Simulation summary

Q: What does PBEsol+DMFT give for the MoFe2Pt3(110) surface (P4/mmm) (5.7 Å slab)?
A: The calculated band gap is 0.00 eV.

Q: What does r2SCAN give for the neutral oxygen interstitial in MnPt7 (I4/mmm) (periodic cell with 32 atoms)?
A: The largest shift of a host atom is 0.291 Å.